First-principles data

When a surface N atom (bonded to 2 H and Al, and to Al of the adsorbate; donating 2 H bonds to N; level with the adsorbate-free surface's top heavy atom) beside the adsorbed product of the step N-AlMe(OiPr)* + NH3 → N-Al(NH2)(OiPr)* + CH4 (earlier: AlMe2(OiPr) monomer binds at N-H and loses Me as CH4) on AlN(10-10) with one NH2 on each surface Al atom and one H on each surface N atom (coverage 1.08 per nm²) is calculated with PBEsol ΔSCF on r2SCAN+rVV10 geometries (remark: its lab check passed, but had no case like this; the product may have lower forms), the core-level N 1s binding energy (from the vacuum level of the adsorbate-free surface, calibrated to one measured line) is 402.64 eV and the core-level N 1s binding-energy shift (relative to the substrate's own line) is 1.70 eV.

We ran r2SCAN ΔSCF on r2SCAN+rVV10 geometries on an N atom (bonded to 2 C and Zr; N-C 1.43 Å, N-Zr 2.08 Å) of intact adsorbed Zr(NMe2)4 on pristine RuAl(110) (coverage 1.00 per nm²) (remark: its lab check passed, but had no case like this) and found that its core-level N 1s binding energy (from the Fermi level, calibrated to one measured line) is 398.03 eV.

When a surface N atom (bonded to 2 H and Si, and to Al of the adsorbate; donating an H bond to N; level with the adsorbate-free surface's top heavy atom; one of 2 alike) beside the adsorbed product of the step N-AlEt2* + NH3 → N-AlEt(NH2)* + C2H6 (earlier: AlEt3 monomer binds at N-H and loses Et as C2H6) on NH2/NH-terminated β-Si3N4(0001) with 6.0 NH2 nm⁻² and 6.0 NH nm⁻² (coverage 0.67 per nm²) is calculated with PBEsol ΔSCF on r2SCAN+rVV10 geometries (remark: its lab check passed, but had no case like this; the product may have lower forms), the core-level N 1s binding energy (from the vacuum level of the adsorbate-free surface, calibrated to one measured line) is 402.78 eV and the core-level N 1s binding-energy shift (relative to the substrate's own line) is 2.22 eV.

We ran r2SCAN ΔSCF on r2SCAN+rVV10 geometries on an N atom (in C8H24N4Ta; bonded to 2 C and Ta, and to Rh of the surface; one of 2 alike) of reacted Ta(NMe2)5 (split into C8H24N4Ta (on Rh) and C2H6N (on Rh)) on bare Rh(111) slab (coverage 1.01 per nm²) (remark: its lab check passed, but had no case like this; other products may be lower) and found that its core-level N 1s binding energy (from the Fermi level, calibrated to one measured line) is 398.39 eV.

We ran r2SCAN ΔSCF on r2SCAN+rVV10 geometries on an N atom (bonded to H, N and C; donating an H bond to O) of intact adsorbed benzotriazole on bare α-Al2O3(0001) (coverage 0.73 per nm²) (remark: its lab check passed, but had no case like this) and found that its core-level N 1s binding energy (from the vacuum level of the adsorbate-free surface, calibrated to one measured line) is 405.87 eV.

We ran r2SCAN ΔSCF on r2SCAN+rVV10 geometries on an N atom (bonded to 2 C and Hf, and to Ga of the surface) of intact adsorbed Hf(NMe2)4 on bare amorphous InGaZnO4 (coverage 0.86 per nm²) (remark: its lab check passed, but had no case like this; one small patch, and a learned potential made the glass; partly dissociated, with a bond stretched by over 18%) and found that its core-level N 1s binding energy (from the vacuum level of the adsorbate-free surface, calibrated to one measured line) is 404.07 eV.

We ran HSE06 ΔSCF on r2SCAN+rVV10 geometries on an N atom (in C6H4N3; bonded to N and C, and to Zr of the surface) of reacted benzotriazole (split into C6H4N3 (on Zr) and H (on O)) on hydroxylated (-111) surface of monoclinic ZrO2 with 4.5 bridging OH groups per nm² (coverage 0.75 per nm²) (remark: its lab check passed, but had no case like this; other products may be lower) and found that its core-level N 1s binding energy (from the vacuum level of the adsorbate-free surface, calibrated to one measured line) is 404.24 eV.

When an N atom (bonded to 2 C, and to W of the surface) of intact adsorbed pyridine on bare W(110) slab (coverage 0.88 per nm²) is calculated with PBEsol ΔSCF on r2SCAN+rVV10 geometries (remark: its lab check passed, but had no case like this), the core-level N 1s binding energy (from the Fermi level, calibrated to one measured line) is 398.19 eV.

When a surface N atom (bonded to 4 Ga; 2.5 Å below the surface's top heavy atom; one of 12 alike) of GaN(0001) with 0.75 ML OH and 0.25 ML H2O together capping every top Ga atom is calculated with PBEsol ΔSCF on r2SCAN+rVV10 geometries (remark: its lab check passed, but had no case like this; the slab has an unscreened polarization field; the surface is metastable, as it has a lower form), the core-level N 1s binding energy (from the vacuum level, calibrated to one measured line) is 402.40 eV.

When an N atom (in C8H25MoN4; bonded to H, 2 C and Mo) of reacted Mo(NMe2)4 (turned into C8H25MoN4 (with H from the slab, on Ru)) on Ru(0001) slab with H adatoms in threefold fcc sites at full monolayer coverage (coverage 0.99 per nm²) is calculated with RPBE ΔSCF on r2SCAN+rVV10 geometries (remark: its lab check passed, but had no case like this; other products may be lower), the core-level N 1s binding energy (from the Fermi level, calibrated to one measured line) is 399.59 eV.

When an N atom (in C2H6N; bonded to 2 C, and to Ti of the surface) of the adsorbed product of the step SiMe3(NMe2) → SiMe3* + NMe2* on pristine TiN(100) (coverage 0.86 per nm²) is calculated with r2SCAN ΔSCF on r2SCAN+rVV10 geometries (remark: its lab check passed, but had no case like this; the product may have lower forms; the hole is probably overscreened in this small cell), the core-level N 1s binding energy (from the Fermi level, calibrated to one measured line) is 397.98 eV, the core-level N 1s binding-energy shift (relative to the substrate's own line) is 0.76 eV and the final-state (screening) part of the N 1s shift (relative to the substrate's own line) is 1.06 eV.

When an N atom (bonded to 2 C and Hf, and to Mo of the surface; one of 3 alike) of intact adsorbed HfCp(NMe2)3 on bare Mo(110) (coverage 0.89 per nm²) is calculated with r2SCAN ΔSCF on r2SCAN+rVV10 geometries (remark: its lab check passed, but had no case like this), the core-level N 1s binding energy (from the Fermi level, calibrated to one measured line) is 398.92 eV.

We ran PBEsol ΔSCF on r2SCAN+rVV10 geometries on an N atom (bonded to H and 2 C) of intact adsorbed imidazole on bare Cu(111) (coverage 1.14 per nm²) (remark: its lab check passed, but had no case like this; the hole is probably overscreened in this small cell; a charge-transfer final state, so the main line may lie higher) and found that its core-level N 1s binding energy (from the Fermi level, calibrated to one measured line) is 401.69 eV.

When an N atom (bonded to 2 C and Al; one of 4 alike) of gaseous tris(dimethylamido)aluminium dimer ([Al(NMe2)3]2) (isolated molecule) is calculated with PBEsol ΔSCF on r2SCAN+rVV10 geometries (remark: its lab check passed, but lacked some of these elements), the core-level N 1s binding energy (from the vacuum level, calibrated to one measured line) is 403.14 eV and the core-level N 1s binding-energy shift (relative to N bonded to 3 H in gaseous NH3) is -2.38 eV.

When an N atom (in C3H10NSi; bonded to H and Si, and to Hf of the surface) of reacted SiMe3(NHSiMe3) (split into C3H9Si (on O) and C3H10NSi (on Hf)) on bare monoclinic HfO2(-111) (coverage 0.76 per nm²) is calculated with PBEsol ΔSCF on r2SCAN+rVV10 geometries (remark: its lab check passed, but had no case like this; other products may be lower), the core-level N 1s binding energy (from the vacuum level of the adsorbate-free surface, calibrated to one measured line) is 401.83 eV.

We ran PBEsol ΔSCF on r2SCAN+rVV10 geometries on an N atom (in a molecule with no bond to the surface; bonded to 2 C and Hf; one of 3 alike) of intact adsorbed HfCp(NMe2)3 on non-crystalline SiO2 carrying 4.1 Si-CH3 terminations per nm² of surface (coverage 0.69 per nm²) (remark: its lab check passed, but had no case like this; one small patch, and a learned potential made the glass) and found that its core-level N 1s binding energy (from the vacuum level of the adsorbate-free surface, calibrated to one measured line) is 402.26 eV.

We ran PBEsol ΔSCF on r2SCAN geometries on an N atom (bonded to 6 Ti at 2.10 to 2.14 Å; 3.0 Å from the defect's centre; 2.1 Å into the electrode from the electrode's outer plane) at O on N's site (4.2 Å into the electrode from the electrode's outer plane) in a stack of TiN(001)/m-HfO2(010)/TiN(001) (+3.7 O/nm²) (remark: atoms' shifts narrowly missed their lab check; one small model of the interface) and found that its core-level N 1s binding energy (from the Fermi level, calibrated to one measured line) is 397.46 eV, its core-level N 1s binding-energy shift (relative to the mean line inside the electrode without the defect) is 0.09 eV, its initial-state part of the N 1s shift (relative to the mean line inside the electrode without the defect) is 0.05 eV and its final-state (screening) part of the N 1s shift (relative to the mean line inside the electrode without the defect) is 0.04 eV.

We ran PBEsol ΔSCF on r2SCAN+rVV10 geometries on an N atom (in C6H18N3Sn; bonded to 2 C and Sn; one of 3 alike) of reacted Sn(NMe2)4 (split into C6H18N3Sn (on Si) and C2H6N (on Si)) on Si(100)-(2×1), with one H on each dimer atom (coverage 0.85 per nm²) (remark: its lab check passed, but had no case like this; other products may be lower) and found that its core-level N 1s binding energy (from the vacuum level of the adsorbate-free surface, calibrated to one measured line) is 402.46 eV.

We ran HSE06 ΔSCF on the mean line of the regular N atoms inside the GaN in a stack of Si3N4 on the polar faces of GaN (remark: one small model of the interface) and found that its core-level N 1s binding energy (from the valence band maximum of GaN, calibrated to one measured line) is 395.25 eV.

When an added N atom (bonded to 3 Si at 1.81 to 1.82 Å; 4.2 Å into the Si from the interface) at N on Si's site with added H (charge 0; 3.5 Å into the Si from the interface) in a stack of SiO2/Si(001) interface is calculated with r2SCAN ΔSCF on HSE06 geometries (remark: atoms' shifts narrowly missed their lab check; one small model of the interface), the core-level N 1s binding energy (from the valence band maximum of Si, calibrated to one measured line) is 397.28 eV.

We ran RPBE ΔSCF on r2SCAN+rVV10 geometries on an N atom (bonded to 2 C and Si, and to Al of the surface) of intact adsorbed SiH3(NMe2) on pristine NiAl(110) (coverage 1.08 per nm²) (remark: its lab check passed, but had no case like this) and found that its core-level N 1s binding energy (from the Fermi level, calibrated to one measured line) is 399.29 eV.

We ran RPBE ΔSCF on r2SCAN+rVV10 geometries on an N atom (in H4NSi2; bonded to 2 Si, and to Ta of the surface) of reacted trisilylamine (split into SiH2 (on N and Ta), 3 × H (on Ta) and H4NSi2 (on N and Ta)) on structurally distorted (100)-oriented cubic TaN with a bare surface (coverage 0.65 per nm²) (remark: its lab check passed, but had no case like this; the thin slab distorts; the surface is metastable, as it has a lower form; the slab is probably too thin, so it may be 0.4 eV off; other products may be lower) and found that its core-level N 1s binding energy (from the Fermi level, calibrated to one measured line) is 397.08 eV and its core-level N 1s binding-energy shift (relative to the substrate's own line) is -1.37 eV.

We ran r2SCAN ΔSCF on an N atom (bonded to 5 Ta at 2.18 to 2.29 Å; in the electrode's outer plane) in a stack of a-Al2O3 between two TaN(001) contacts (remark: atoms' shifts narrowly missed their lab check; one small model of the interface; the stack has a lower, rebuilt form) and found that its core-level N 1s binding energy (from the Fermi level, calibrated to one measured line) is 397.59 eV and its core-level N 1s binding-energy shift (relative to the mean line inside the electrode) is -0.41 eV.

When an N atom (in C6H18HfN3; bonded to 2 C and Hf, and to Al of the surface) of the adsorbed product of the step Hf(NMe2)4 → Hf(NMe2)3* + NMe2* on bare Al(111) slab (coverage 0.91 per nm²) is calculated with PBEsol ΔSCF on r2SCAN+rVV10 geometries (remark: its lab check passed, but had no case like this; the product may have lower forms), the core-level N 1s binding energy (from the Fermi level, calibrated to one measured line) is 399.18 eV.

We ran LAK ΔSCF on r2SCAN geometries on an N atom (bonded to 4 Ti at 1.96 to 2.05 Å; 4.7 Å from the defect's centre; in the electrode's outer plane) at Al on Ti's site (2.0 Å into the amorphous Al2O3 from the electrode's outer plane) in a stack of TiN(001)–amorphous Al2O3–TiN(001) junction with O added at an areal density of 5.2 nm⁻² (remark: atoms' shifts narrowly missed their lab check; one small model of the interface; the stack has a lower, rebuilt form; includes a wider rearrangement of the stack; atoms move off their sites) and found that its core-level N 1s binding energy (from the Fermi level, calibrated to one measured line) is 395.96 eV and its core-level N 1s binding-energy shift (relative to the mean line inside the electrode without the defect) is -1.28 eV.

When an N atom (bonded to 3 Co of the surface) of reacted NF3 (split into N (on Co) and 3 × F (on Co)) on bare Co(0001) slab (coverage 1.19 per nm²) is calculated with PBEsol ΔSCF on r2SCAN+rVV10 geometries (remark: its lab check passed, but had no case like this; other products may be lower), the core-level N 1s binding energy (from the Fermi level, calibrated to one measured line) is 396.79 eV.

When an N atom (bonded to 3 Si, and to Ir of the surface) of intact adsorbed trisilylamine on Ir(111), with a quarter layer of O in fcc hollows (2×2) (coverage 0.98 per nm²) is calculated with r2SCAN ΔSCF on r2SCAN+rVV10 geometries (remark: its lab check passed, but had no case like this; at best metastable, as a reacted form is lower), the core-level N 1s binding energy (from the Fermi level, calibrated to one measured line) is 397.95 eV.

We ran PBEsol ΔSCF on r2SCAN+rVV10 geometries on an N atom (bonded to 2 C and Al; one of 3 alike) of gaseous tris(dimethylamido)aluminium (Al(NMe2)3) (isolated molecule) (remark: its lab check passed, but lacked some of these elements) and found that its core-level N 1s binding energy (from the vacuum level, calibrated to one measured line) is 403.59 eV and its core-level N 1s binding-energy shift (relative to N bonded to 3 H in gaseous NH3) is -1.93 eV.